Calculated properties

We ran PET-MAD-S 1.6 (machine-learned potential) on Si incorporated on the As sublattice (SiAs) (site 1 of 2) in Sn4As3 (No. 166) (1 out of 12) and found that its substitution energy is 0.91 eV.